Calculated properties

LaTa2Ge2 in I4/mmm, no. 139 was studied in mBEEF, where its volume per atom equals 20 Å³/atom.

Within PET-OMAD-S (machine-learned potential), TiW5Al2C4 in P3m1 is found to have a volume per atom of 12 Å³/atom.

Within WC, MgLiTe2 in Amm2, no. 38 is found to have a density of electronic states g(E) within roughly 0.2 eV on either side of the Fermi level of 0.433 states/eV per atom and a mean Fermi velocity ⟨v_F⟩ of 6.402 10⁵ m/s.

TiCu2Al in Fm-3m, no. 225 (+3% uniaxial strain along [110], other dimensions held) was studied in SCAN, where its density of electronic states g(E) within roughly 0.2 eV on either side of the Fermi level equals 0.412 states/eV per atom and its mean Fermi velocity ⟨v_F⟩ equals 5.196 10⁵ m/s.

LaCuSb in P63/mmc, no. 194 was studied in DFT (LDA), where its volume per atom equals 23 Å³/atom.

Within HSE06@PBE, RbYS2 in R-3m, no. 166 (at 0.5 GPa) is found to have a calculated minimum direct band gap of 4.031 eV.

Ta5ZrCN2 in P3m1, no. 156 was studied in hybrid DFT (HSE06), where its calculated electronic band gap equals 0.0 eV.

Mo4SiC2P in P-6m2 was studied in BEEF-vdW, where its volume per atom equals 13 Å³/atom.

Within r2SCAN+SOC, Mg2RhAl3 in R-3m, no. 166 is found to have an enthalpy of formation of -0.5 eV/atom.

Sc2HfIr2 in P-3m1, no. 164 was studied in PBEsol+SOC, where its density of electronic states g(E) within roughly 0.2 eV on either side of the Fermi level equals 0.631 states/eV per atom.

Within DFT-PBEsol, V5Zn in Cmmm is found to have a Debye characteristic temperature from elastic data of 404.2 K.

AgMnAlTe3 in P1, no. 1 was studied in DFT-PBEsol, where its total magnetic moment per atom equals 0.0 μB/atom.